{"compound": "cadmium molybdenum nitride (CdMoN2)", "space_group": "P6_3/mmc", "method": "HSE", "calculated E_gap [eV]": 0.00}
{"compound": "nickel palladium germanide (NiPdGe2)", "space_group": "P2_1/m", "system": "(011) facet, treated as non-magnetic", "method": "r²SCAN", "work function Φ [eV]": 4.69}
{"compound": "LuV2O6", "space_group": "P-1", "method": "r2SCAN+U", "G [GPa]": 68, "Young modulus [GPa]": 168}
{"compound": "lanthanum nickel germanide (La3Ni4Ge4)", "space_group": "Immm", "method": "r²SCAN", "theoretical density [g/cm^3]": 7.36, "E_hull (compound itself excluded from the hull) [meV/atom]": -3, "cohesive energy E_c [eV per atom]": 4.91, "density of states at the Fermi level [per eV per atom]": 0.76}
{"compound": "ordered Mg0.75Zn0.25S", "space_group": "P-43m", "method": "r²SCAN", "E_form [eV per atom]": -1.47}
{"compound": "Ca4Au5Ge3", "space_group": "Cm", "method": "r²SCAN", "spectral bandwidth of optical hyperbolicity [eV]": 0.00, "C*": 8, "CIELAB L*": 77, "colour coordinate a*": -2, "b* color value (+ yellow, − blue)": 7, "lowest of the three principal plasma energies [eV]": 1.59}
{"compound": "ordered Mg0.2Zn0.8O", "space_group": "C2/m", "system": "element: O", "method": "r2SCAN, harmonic", "RMS displacement of O along one axis at 298 K (r2SCAN) [Å]": 0.075}
{"compound": "yttrium bismuth telluride (Y3Bi2Te)", "space_group": "Immm", "method": "r²SCAN", "atomic volume [A^3/atom]": 30.8}